According to DFT (LDA), Bi2STeI2 [P3m1] (remark: without LO-TO splitting) has a highest zone-center phonon frequency of 228 cm-1. At the DFT (r2SCAN) level, Tl3NbO4 [Imm2] (remark: without LO-TO splitting) shows a highest zone-center phonon frequency of 825 cm-1. At the hybrid DFT (HSE06) level, CdSn4Te5 [I4] shows a density of states within about 0.2 eV of the Fermi level of 0.080 states/eV per atom. According to DD-RSH-CAM, 33R-SiC [R3m] (remark: doubtful: the result may have an error that comes from the set-up or the analysis) has a computed band gap of 4.16 eV. When it is measured, the band gap is 3.01 eV (33R, exciton energy gap, at 4.2 or 6 K).